Simulation summary

monoclinic Al3VO6 (No. 15) by r2SCAN+U -> shear modulus 92 GPa, Young's modulus E 239 GPa
hexagonal NaMn3Si3 (No. 176) by r²SCAN -> heat of formation 0.12 eV/atom
hexagonal Mg4Zn3O7(12-30) surface (No. 173) by the study of adsorption in HSE06+D4 (starting from r2SCAN's structures) (remark: at this coverage) -> HSE06-D4 Ead of H 0.51 eV
gamma-copper pyrovanadate by r2SCAN+U -> net spin moment 0.00 Bohr magnetons per atom
monoclinic B2Po2O7(11-1) surface (No. 12) by PBEsol -> surface energy σ 0.19 J/m²
GeAs (C2/m), (100) surface by r²SCAN -> surface energy σ 0.05 J/m²
monoclinic Bi9AuNb4W4O36 (No. 6) by r²SCAN -> mean atomic volume 13.6 A^3/atom
monoclinic Sr2DySbO6 (No. 14) by r²SCAN -> heat of formation -2.95 eV/atom
NiCoO2 (R-3m) by r²SCAN -> bulk modulus B0 208 GPa
tetragonal FeNb2O3 (No. 123) by PBEsol -> net spin moment 0.00 Bohr magnetons per atom
trigonal La3Dy3Cu2Si2S14 (No. 143) by r2SCAN+rVV10 -> bulk modulus B0 74 GPa
rhombohedral Ca3TbAu2As4 (No. 166) by r²SCAN -> crystallographic density Dx 6.79 g/cc, signed distance to the hull of all other phases (positive above) 28 meV per atom, DOS at the Fermi level 0.26 per eV per atom
monoclinic Zr9C6As4 (No. 12) by r²SCAN -> bulk modulus B0 170 GPa
tetragonal Na2MgGeO4(100) surface (No. 82) by RPBE (remark: on (100), nearest to Na and O) -> RPBE dissociative adsorption energy of H2 (adjacent fragments) 0.17 eV
tetragonal Rb2MgZnF6 (No. 123) by DD-r2SCANH with spin-orbit coupling -> offset of the lowest direct gap above the band gap computed with DD-r²SCANH 1.12 eV
hexagonal lithium peroxide by r²SCAN -> heat of formation -1.53 eV/atom [expt.: formation enthalpy -634.3 kJ/mol (298.15 K)]
orthorhombic Cu3OCl2(010) surface (No. 44) by r²SCAN -> ionization energy 5.81 eV
rhombohedral ZrTaC2(10-14) surface (No. 166) by the study of adsorption in BEEF-vdW (on RPBE's structures) -> BEEF-vdW uncertainty in the adsorption energy of CO 0.14 eV
CoRuP2 (P21), (11-2) surface, no spin by r²SCAN -> surface energy σ 1.74 J/m²
tetragonal Be2Si3C4 (No. 111) by HSE06 -> calculated lowest direct bandgap 2.25 eV, crystallographic density Dx 3.03 g/cc, signed distance to the hull of all other phases (positive above) 239 meV per atom
orthorhombic Ac2Pd6Si (No. 59) by LDA -> mean atomic volume 18.5 A^3/atom
rhombohedral Sr2MgCdSb2Te (No. 160), neutral Te-site vacancy (VTe) by r2SCAN+rVV10 -> M_tot(with vacancy) − M_tot(pristine) 0.00 μB
triclinic MnGaO3 (No. 2) by r²SCAN -> crystallographic density Dx 5.25 g/cc, cohesive energy Ec 4.98 eV/atom
hexagonal LiFeIr3Al (No. 174) by r²SCAN -> shear modulus 100 GPa, Young's modulus E 258 GPa
orthorhombic BeGaAl2GeN5 (No. 36) by r²SCAN -> shear modulus 132 GPa, Young's modulus E 326 GPa
triclinic Na12Ce7O19(O2) (No. 1) by r²SCAN -> net spin moment 0.00 Bohr magnetons per atom
orthorhombic Ba2ZnNiO5 (No. 74) by r2SCAN+U -> bulk modulus B0 96 GPa
trigonal NiB36N36 (No. 156) by r2SCAN+rVV10 -> shear modulus 93 GPa, Young's modulus E 229 GPa
rhombohedral CuBe4AlO6(11-20) surface (No. 166) by r2SCAN+U -> surface energy σ 1.54 J/m²
monoclinic Sr4Ti5O14 (No. 12) by r2SCAN+U -> mean atomic volume 11.9 A^3/atom
orthorhombic Y2CuSi (No. 38) by r2SCAN+rVV10 -> crystallographic density Dx 5.08 g/cc, signed distance to the hull of all other phases (positive above) 17 meV per atom, cohesive energy Ec 5.01 eV/atom, DOS at the Fermi level 0.59 per eV per atom
Na3Cu3P2 (R-3m), neutral Cu vacancy, Cu-rich by r²SCAN -> formation enthalpy 1.20 eV